orthorhombic InAlMgTe<sub>4</sub> [Ama2, orthorhombic] by MS2 (remark: doubtful: it includes the strain energy of another functional's geometry) → energy of mixing from MgAl2Te4 and MgIn2Te4 in the Ama2 structure 5.686 meV/atom